Computed values

Crystal	Symmetry	Method	Result
Y₂Cd₃Si₂	C2/m, no. 12	r2SCAN	ρ 6.315 g/cm3; avg. NN distance rNN 2.698 Å; cell parameter a 10.47 Å; b-axis length 4.239 Å; cell length c 6.833 Å; lattice angle β of the conventional cell 97.78 °
Zn₂HgSSe₂	Cmc2₁, no. 36	PBEsol	ρ 6.205 g/cm3; avg. NN distance rNN 2.397 Å; cell parameter a 12.03 Å; b-axis length 6.996 Å; cell length c 6.631 Å; average distance from the Zn site to its 4 nearest neighbors 2.413 Å
Sn₄Pb₂S₃Te₃	P3m1, no. 156	r2SCAN	ρ 6.540 g/cm3; avg. NN distance rNN 3.035 Å; cell parameter a 4.348 Å; cell length c 21.22 Å; average distance from the Pb site to its 6 nearest neighbors 3.122 Å
Pd₇Cd	Fm-3m, no. 225	r2SCAN	ρ 11.59 g/cm3; avg. NN distance rNN 2.790 Å; cell parameter a 7.891 Å; average distance from the Cd site to its 12 nearest neighbors 2.790 Å
Ti₃PtO	Pm-3m, no. 221	PBEsol	ρ 8.907 g/cm3; avg. NN distance rNN 2.189 Å; cell parameter a 4.044 Å; average distance from the Pt site to its 12 nearest neighbors 2.859 Å
Pt₄Si₅	I4/mmm, no. 139	PBEsol	ρ 11.79 g/cm3; avg. NN distance rNN 2.530 Å; cell parameter a 7.963 Å; cell length c 4.088 Å; average distance from the Si site to its 12 nearest neighbors 2.706 Å
MoPd	Pm-3m, no. 221	r2SCAN	ρ 10.83 g/cm3; avg. NN distance rNN 2.721 Å; cell parameter a 3.142 Å; minimum distance from Pd to any other atom 2.721 Å
CuTa2O6	P-421m	r2SCAN	ρ 8.391 g/cm3; avg. NN distance rNN 1.919 Å; cell parameter a 4.688 Å; cell length c 9.389 Å